Calculated properties

| Crystal | Case | Theory | Remark | Position of the -1/-2 charge transition level relative to the valence-band maximum of 4H-SiC [eV] | Position of the -2/-3 charge transition level relative to the valence-band maximum of 4H-SiC [eV] |
|---|---|---|---|---|---|
| Si vacancy with added H near the interface of SiO2 on the polar faces of 4H-SiC | in the 4H-SiC, 3.2 Å away from interface 1 with SiO$_2$, Si face (0001) | HISS | one site in one model; the same calculation in HSE06 missed its lab check | 2.51 | 3.08 |